Calculated properties

Q: What does r2SCAN+rVV10 give for K2Sn2S3 in I213?
A: The ΔE_hull is 46 meV atom⁻¹, the atomisation energy per atom is 3.49 eV per atom, the density is 3.13 g/cc and the SOC-corrected formation energy is -0.910 eV per atom.

Q: What does r²SCAN give for Zr3Ir2CuAl3 in P-62m, #189?
A: The Zr-site V_zz is 7.82 ×10²¹ V/m², the (V_xx − V_yy)/V_zz at the Zr site is 0.07, the absolute value of the nuclear quadrupole coupling constant of zirconium is 33.3 MHz, the max. NQR freq. (Zr) is 9.97 MHz, the Cu-site V_zz is 3.48 ×10²¹ V/m² and the (V_xx − V_yy)/V_zz at the Cu site is 0.00.